Computed values

formula; space group; functional; result
HfSc3Ag3Se8; #166; DFT-r2SCAN; "⟨V_Bader⟩(Ag) 19.6 Å^3; ⟨V_Bader⟩(Sc) 10.8 Å^3; ⟨V_Bader⟩(Hf) 13.2 Å^3; ⟨V_Bader⟩(Se) 30.5 Å^3"
Zn6PdCa2; #164; DFT-r2SCAN; "⟨V_Bader⟩(Ca) 13.9 Å^3; ⟨V_Bader⟩(Pd) 24.5 Å^3; ⟨V_Bader⟩(Zn) 18.4 Å^3"
ReRb2Br5F; #107; r²SCAN+rVV10; "⟨V_Bader⟩(Rb) 28.8 Å^3; ⟨V_Bader⟩(Re) 14.2 Å^3; ⟨V_Bader⟩(Br) 35.9 Å^3; ⟨V_Bader⟩(F) 19.9 Å^3"
ZnRuSc; #74; DFT-r2SCAN; "⟨V_Bader⟩(Sc) 11.5 Å^3; ⟨V_Bader⟩(Ru) 21.8 Å^3; ⟨V_Bader⟩(Zn) 15.1 Å^3"